Computed values

When V5B2HSe [I4/mcm] is calculated with r²SCAN, the ρ is 6.51 g/cm³, the energy above the convex hull of competing phases is 76 meV per atom, the cohesive energy of the solid is 5.17 eV/atom and the DOS at E_F is 0.58 per eV per atom.

We ran r²SCAN on orthorhombic Ti2Tl2O5 [Pbam, orthorhombic] and found that its ρ is 7.21 g/cm³, its energy above the convex hull of competing phases is 121 meV per atom and its cohesive energy of the solid is 5.46 eV/atom.

We ran r²SCAN on monoclinic IrSiSe [P21/c, monoclinic] and found that its ρ is 9.68 g/cm³, its energy above the convex hull of competing phases is 121 meV per atom and its cohesive energy of the solid is 5.30 eV/atom.

We ran GGA-PBEsol on trigonal Hf4AgB6Bi [P3m1, trigonal] and found that its ρ is 11.81 g/cm³, its energy above the convex hull of competing phases is 62 meV per atom and its DOS at E_F is 0.20 per eV per atom.

When W3C2 [P31m] is calculated with r²SCAN, the ρ is 16.36 g/cm³, the cohesive energy of the solid is 7.80 eV/atom and the DOS at E_F is 0.397 per eV per atom.

When tetragonal TaZr4Ge3 [I4/mcm, tetragonal] is calculated with r²SCAN, the ρ is 8.38 g/cm³, the energy above the convex hull of competing phases is 46 meV per atom, the cohesive energy of the solid is 6.08 eV/atom and the DOS at E_F is 0.57 per eV per atom.

We ran r²SCAN on triclinic AlGeO6As [P1, triclinic] and found that its ρ is 3.64 g/cm³, its energy above the convex hull of competing phases is 61 meV per atom and its cohesive energy of the solid is 5.04 eV/atom.

When orthorhombic IrLaO3 [Pnma, orthorhombic] is calculated with r²SCAN+rVV10, the ρ is 9.98 g/cm³, the energy above the convex hull of competing phases is 55 meV per atom and the cohesive energy of the solid is 6.33 eV/atom.

When PbIn15O24 [P1] (no spin) is calculated with HSE06, the ρ is 7.27 g/cm³.

We ran r²SCAN on monoclinic Hf14Li7N18 [C2/m, monoclinic] and found that its ρ is 10.84 g/cm³, its energy above the convex hull of competing phases is 141 meV per atom, its cohesive energy of the solid is 6.34 eV/atom and its DOS at E_F is 0.24 per eV per atom.

When tetragonal Zn2Mg4As2Te3 [I-4m2, tetragonal] is calculated with r²SCAN+rVV10, the ρ is 4.18 g/cm³, the energy above the convex hull of competing phases is 62 meV per atom and the cohesive energy of the solid is 2.90 eV/atom.

We ran r²SCAN+rVV10 on cubic polonium dioxide (PoO2) [Fm-3m, cubic] and found that its ρ is 9.95 g/cm³ and its cohesive energy of the solid is 3.82 eV/atom. Experimentally, it has a density of 8.96 g/cm³.

When rhombohedral IrCo3Zr2 [R-3m, rhombohedral] is calculated with r²SCAN, the ρ is 10.27 g/cm³, the energy above the convex hull of competing phases is 36 meV per atom, the cohesive energy of the solid is 5.88 eV/atom and the DOS at E_F is 0.70 per eV per atom.

When orthorhombic SnMgK2 [Cmcm, orthorhombic] (NSP calculation) is calculated with r²SCAN, the ρ is 2.46 g/cm³ and the cohesive energy of the solid is 1.90 eV/atom.

When orthorhombic Nb3N5 [Cmcm, orthorhombic] is calculated with r²SCAN, the ρ is 5.64 g/cm³, the energy above the convex hull of competing phases is -12 meV per atom and the cohesive energy of the solid is 6.48 eV/atom.

We ran r²SCAN+rVV10 on CdGa2Se4 [R3] and found that its ρ is 4.99 g/cm³, its energy above the convex hull of competing phases is 26 meV per atom and its cohesive energy of the solid is 3.31 eV/atom. As measured, CdGa2Se4 (defect chalcopyrite, I-4) has a density of 5.32 g/cm³.

We ran r²SCAN on monoclinic Ag2Pt2OsRe [P2/m, monoclinic] and found that its ρ is 17.61 g/cm³, its energy above the convex hull of competing phases is 40 meV per atom, its cohesive energy of the solid is 5.53 eV/atom and its DOS at E_F is 0.59 per eV per atom.

We ran r²SCAN+rVV10 on SrAg2GeS4 [I222] and found that its ρ is 4.73 g/cm³ and its cohesive energy of the solid is 3.97 eV/atom. Experiment gives SrAg2GeS4 (tetragonal, I-42m) a density of 4.688 g/cm³ (calculated from X-ray cell).

We ran r²SCANh on triclinic Ti7HfRb32O32 [P1, triclinic] and found that its ρ is 4.04 g/cm³ and its energy above the convex hull of competing phases is 1 meV per atom.

When orthorhombic TaSc4N5 [Immm, orthorhombic] is calculated with r²SCAN+rVV10, the ρ is 6.50 g/cm³, the energy above the convex hull of competing phases is 37 meV per atom, the cohesive energy of the solid is 7.02 eV/atom and the DOS at E_F is 0.17 per eV per atom.

When AgVF6 [P21/m] (no spin) is calculated with r²SCAN, the ρ is 3.93 g/cm³ and the cohesive energy of the solid is 4.15 eV/atom.

We ran r²SCAN on monoclinic PtPdGe2 [P21/m, monoclinic] and found that its ρ is 11.37 g/cm³, its energy above the convex hull of competing phases is -9 meV per atom, its cohesive energy of the solid is 4.85 eV/atom and its DOS at E_F is 0.26 per eV per atom.

When tetragonal Al6AgLa11B60 [P4/mmm, tetragonal] is calculated with r²SCAN, the ρ is 4.63 g/cm³, the energy above the convex hull of competing phases is 26 meV per atom, the cohesive energy of the solid is 6.20 eV/atom and the DOS at E_F is 0.15 per eV per atom.

When hexagonal Nb3YO6 [P-62m, hexagonal] is calculated with r²SCAN, the ρ is 6.02 g/cm³, the energy above the convex hull of competing phases is -26 meV per atom and the cohesive energy of the solid is 7.04 eV/atom.

We ran r²SCAN on K5BaPd9Se12 [Fmm2] and found that its ρ is 5.34 g/cm³, its energy above the convex hull of competing phases is 34 meV per atom, its cohesive energy of the solid is 3.57 eV/atom and its DOS at E_F is 0.32 per eV per atom.

When tetragonal AlZn2AgO4 [I-42m, tetragonal] is calculated with r²SCAN, the ρ is 5.65 g/cm³, the energy above the convex hull of competing phases is 91 meV per atom and the cohesive energy of the solid is 4.41 eV/atom.

We ran r²SCAN on monoclinic W2IrScY2O12 [P21, monoclinic] and found that its ρ is 7.51 g/cm³, its energy above the convex hull of competing phases is 33 meV per atom and its cohesive energy of the solid is 6.67 eV/atom.

We ran r²SCAN on tetragonal Be3Pt [I4/mmm, tetragonal] and found that its ρ is 9.28 g/cm³, its energy above the convex hull of competing phases is 65 meV per atom, its cohesive energy of the solid is 4.77 eV/atom and its DOS at E_F is 0.20 per eV per atom.

We ran r²SCAN+rVV10 on tetragonal MnBi2O4 [P42/mbc, tetragonal] and found that its ρ is 7.80 g/cm³, its energy above the convex hull of competing phases is 99 meV per atom and its cohesive energy of the solid is 4.34 eV/atom.

When orthorhombic Na4B3C21 [Amm2, orthorhombic] is calculated with r²SCAN, the ρ is 2.08 g/cm³, the energy above the convex hull of competing phases is 7 meV per atom, the cohesive energy of the solid is 6.63 eV/atom and the DOS at E_F is 0.09 per eV per atom.

We ran r²SCAN+rVV10 on Li2AgSb [F-43m] and found that its ρ is 5.67 g/cm³, its energy above the convex hull of competing phases is 2 meV per atom and its cohesive energy of the solid is 2.79 eV/atom.

We ran r²SCAN+rVV10 on hexagonal Hf12HgTl2Pb4B6Bi3 [P-6m2, hexagonal] and found that its ρ is 12.19 g/cm³, its energy above the convex hull of competing phases is 15 meV per atom, its cohesive energy of the solid is 5.62 eV/atom and its DOS at E_F is 0.35 per eV per atom.